Calculated properties

| Compound | System | Method | Remark | Arrhenius Ea for molecular desorption at 250 °C [eV] | log10 of the rate constant for non-dissociative desorption in s⁻¹ at 150 °C | log10 of the rate constant for non-dissociative desorption in s⁻¹ at 250 °C | log10 of the rate constant for non-dissociative desorption in s⁻¹ at 350 °C | log10 of the rate constant for non-dissociative desorption in s⁻¹ at 450 °C |
|---|---|---|---|---|---|---|---|---|
| amorphous HfO2 with 6.7 OH per nm² | H2O adsorbed on a full inhibitor layer of CF3COOH (bound by CF3COOH + OH* → C2O2F3* + H2O; 4.2 per nm²), 1.19 nm² cell | transition-state theory on optB88-vdW//r2SCAN+rVV10 | r2SCAN+rVV10 missed its lab check on layers' densities and losses; one patch of a glass that a learned potential made | 1.09 | 3.7 | 6.1 | 7.8 | 9.0 |